At the DFT (r2SCAN) level, Ti₄FeNi (space group Cmmm) shows a formation energy per atom of -0.17 eV atom⁻¹.
According to hybrid DFT (HSE06), the (010) facet of R-Nb₂O₅ (space group C2/m) (7.6 Å thick film) has an average nearest-neighbor distance of 1.820 Å, a height difference between the highest and lowest nuclei in the film of 6.073 Å and a minimum nearest-neighbour distance of 1.775 Å.
According to DFT (r2SCAN), Hf₂WTiO₈ (space group Cmm2) (remark: doubtful) has an average DOS within approximately ±0.4 eV of the Fermi level of 0.225 states/eV per atom and a spin polarization P close to the Fermi level of 93.43 %.
At the PET-MAD-S 1.6+D3(BJ) (machine-learned potential) level, the (110) facet of TaOsSb (space group F4̄3m) (10.9 Å thick film) shows a surface energy γ of 2.49 J m⁻².
At the vdW-DF-cx level, an Ag-on-Zn substitution in ZnMn₃O₇ (space group R3̄) (site fraction 1/4) (remark: not the ground state; doubtful: it includes the strain energy of another functional's geometry) shows a substitution energy of 3.48 eV.
According to OFR2, a Si-on-Al substitution (site 5 of 7) in GaAl₇P₇As (space group Cm) (x_Si = 7.14%) has a theoretical widest gap in the density of states around EF of 1.404 eV and a theoretical electronic gap between occupied and empty levels of 0.000 eV.
At the DFT (r2SCAN) level, the (100) facet of SrPd₂Sb (space group Pnma) (7.8 Å thick film) shows an average nearest-neighbor distance of 2.757 Å, a height difference between the highest and lowest nuclei in the film of 6.218 Å and a minimum nearest-neighbour distance of 2.639 Å.
At the HSE12s level, CuAuF₅ (space group C2/c) shows a theoretical widest gap in the density of states around EF of 4.605 eV, a theoretical electronic gap between occupied and empty levels of 4.605 eV and a maximum site-projected spin moment of 0.878 μB.
According to hybrid DFT (HSE06), the (11-20) surface of Ni3AuInBi (space group P3m1) (8.8 Å film) has a work function φ of 4.44 eV.
According to hybrid DFT (HSE06), the (10-10) surface of La2PtAs2 (space group P63/mmc) (11.3 Å film) has an average DOS within approximately ±0.2 eV of the Fermi level of 0.208 states/eV per atom.
At the DFT-PBEsol level, a Nb-on-Zr substitution in ordered Hf₀.₅Zr₀.₅Zn (space group P4/mmm) (site fraction 1/8) shows a substitution energy of 0.94 eV.
According to MACE-MPA-0 (machine-learned potential), CoPtCu₄Al (space group Pm) has a polycrystalline transverse sound velocity of 2.439 km s⁻¹ and a Debye temperature (elastic) of 347.2 K.